Calculated properties

| Compound | Case | Method | Remark | Isotropic ⁶⁷Zn hyperfine coupling constant [MHz] | Zinc-67 principal hyperfine parameter A of smallest magnitude [MHz] | ⁶⁷Zn HFC tensor principal value of intermediate magnitude [MHz] | Zinc-67 principal hyperfine parameter A of largest magnitude [MHz] |
|---|---|---|---|---|---|---|---|
| amorphous InGaZnO4 of low density (5.24 g/cm³) | Zn atom (neighbours O at 1.93, 1.94 and 1.98 Å; H at 1.71 Å; nearest metal Zn at 2.87 Å; 1.71 Å from the defect) at an O vacancy holding one H (charge 0; as H on metal; the missing O was bonded to 2 Ga and 1 Zn; nearest metals Zn at 1.6 Å, Ga at 1.9 Å, Ga at 2.7 Å, Zn at 2.8 Å and Zn at 3.6 Å) | r2SCAN | not checked against measurements; a learned potential made the glass; the isotropic part lacks core polarization; this form is never the stable one in HSE06 | 24.8 | 22.3 | 23.1 | 28.9 |